Simulation summary

crystal & space group & method & remark & energy of mixing from BaSnO3 and BaZrO3 in the Pm-3m structure [meV/atom] \\
\hline
Ba$_2$ZrSnO$_6$ & Fm$\bar{3}$m, no. 225 & GGA-PBEsol & doubtful: the cell and its end members may not have kept one structure & -29.09 \\